amorphous InGaZnO₄ quenched at 270 K/ps, O atom (bonded to 1 In and 2 Ga; 2.87 Å from the defect) at interstitial H (charge -1; as H on metal; nearest metals Ga at 1.6 Å, Ga at 2.3 Å, In at 2.5 Å, Ga at 3.0 Å and Ga at 3.2 Å) / r²SCAN (remark: not checked against measurements; a learned potential made the glass; usually not the lowest form at this charge; without the cell's charged background, about 0.2 eV higher per unit of positive charge; with the core hole its sign may differ) / initial-state O 1s binding-energy shift (relative to its element's mean in the defect-free film): 0.35 eV / initial-state O 1s binding-energy shift (relative to the same atom without the defect): 0.23 eV